{"formula": "a-SiMgON (28.4 at.% Si, 15.3 at.% Mg, 24.8 at.% O and 31.5 at.% N)", "xc": "r2SCAN+rVV10", "remark": "a learned potential made the glass", "ion-clamped dielectric constant": 3.36, "static dielectric constant (electronic + ionic)": 8.73}
{"formula": "amorphous Hf80Y11Mg9 oxide", "xc": "r2SCAN+rVV10", "remark": "a learned potential made the glass", "ion-clamped dielectric constant": 4.16, "static dielectric constant (electronic + ionic)": 18.8}
{"formula": "amorphous tantalum zirconium oxide (Zr/(Ta+Zr) = 0.4)", "xc": "r2SCAN+rVV10", "remark": "a learned potential made the glass", "ion-clamped dielectric constant": 4.45, "static dielectric constant (electronic + ionic)": 19.5}
{"formula": "amorphous Nb-doped Ta2O5 (8 cation % Nb)", "xc": "r2SCAN+rVV10", "remark": "a learned potential made the glass", "ion-clamped dielectric constant": 4.24, "static dielectric constant (electronic + ionic)": 19.9}
{"formula": "amorphous Hf53Ti47 oxide", "xc": "r2SCAN+rVV10", "remark": "a learned potential made the glass", "ion-clamped dielectric constant": 4.93, "static dielectric constant (electronic + ionic)": 23.7}
{"formula": "amorphous Si69P21Sr10 oxide", "xc": "r2SCAN+rVV10", "remark": "a learned potential made the glass; the cells have voids", "ion-clamped dielectric constant": 2.32, "static dielectric constant (electronic + ionic)": 4.96}
{"formula": "amorphous Si64Zr17Ca10Al9 oxynitride with 28% N", "xc": "r2SCAN+rVV10", "remark": "a learned potential made the glass", "ion-clamped dielectric constant": 3.17, "static dielectric constant (electronic + ionic)": 9.41}
{"formula": "amorphous zinc tungsten germanium oxide (W/(Zn+W+Ge) = 0.2, Ge/(Zn+W+Ge) = 0.12)", "xc": "r2SCAN+rVV10", "remark": "a learned potential made the glass", "ion-clamped dielectric constant": 3.88, "static dielectric constant (electronic + ionic)": 13.9}
{"formula": "a-HfSiON (27.9 at.% Hf, 10.3 at.% Si, 32.1 at.% O and 29.6 at.% N)", "xc": "r2SCAN+rVV10", "remark": "a learned potential made the glass", "ion-clamped dielectric constant": 5.21, "static dielectric constant (electronic + ionic)": 20.5}
{"formula": "a-S-Ge-As (21 at.% Ge and 20 at.% As, balance S)", "xc": "r2SCAN+rVV10", "remark": "a learned potential made the glass", "ion-clamped dielectric constant": 5.40, "static dielectric constant (electronic + ionic)": 7.53}
{"formula": "a-LaHfON (20.7 at.% La, 17.6 at.% Hf, 52.4 at.% O and 9.3 at.% N)", "xc": "r2SCAN+rVV10", "remark": "a learned potential made the glass", "ion-clamped dielectric constant": 4.72, "static dielectric constant (electronic + ionic)": 25.4}
{"formula": "amorphous silicon lanthanum boron germanium oxide (La/(Si+La+B+Ge) = 0.21, B/(Si+La+B+Ge) = 0.19, Ge/(Si+La+B+Ge) = 0.1)", "xc": "r2SCAN+rVV10", "remark": "a learned potential made the glass", "ion-clamped dielectric constant": 2.74, "static dielectric constant (electronic + ionic)": 7.79}